[DFT-r2SCAN] amorphous InGaZnO4 (cooled at 3 K/ps), interstitial H (charge 0; as H on metal; nearest metals Zn at 1.7 Å, Ga at 2.1 Å, Ga at 2.6 Å, In at 2.9 Å and In at 3.3 Å) (remark: not checked against measurements; a learned potential made the glass; the structure isn't a minimum in HSE06; this form is never the stable one in HSE06): standard deviation of the complete electron paramagnetic resonance line shape from hyperfine coupling to indium, gallium and hydrogen nuclei = 16.0 mT, standard deviation of the full EPR spectrum due to In, Ga and H hyperfine splittings excluding the largest-contributing nucleus = 6.9 mT, spin PR (fraction of the ~170-atom supercell) = 0.043